Calculated properties

According to r2SCAN, MgSnF₆ in R-3, #148 has a computed bandgap energy of 6.32 eV. At the HSEsol level, the (110) surface of ZrTiO4 in I41md (9.4 Å film) shows an electron affinity (EA) of 3.87 eV. According to PBEsol, Ba5Mg in C2/m has a heat of formation of 0.00 eV per atom. According to HSEsol, a Li₂BrI(110) slab in I-42d, #122 (4.3 Å thin film) has a computed bandgap energy of 5.84 eV. According to HSEsol, an AuCuSn₃(110) slab in P-1, #2 (7.6 Å thin film) has a work function of 4.25 eV. According to HSE06, a BaGaSnH(11-20) slab in P3m1, #156 (9.0 Å thin film) has an E_vac − E_VBM of 3.98 eV. At the HSE06 level, Ag₃AsO₄ in R3c, #161 (remark: doubtful) shows a heat of formation of -0.71 eV per atom. Experiment gives Ag3AsO4 (P-43n) a formation enthalpy of -0.8218 eV/atom (298 K). At the PBEsol level, gallium-site tin (Sn_Ga) in In₃Ga₂AlSb₆ in P-4m2, #115 (1 out of 4) (remark: doubtful) shows a substitution energy E_sub of 0.63 eV.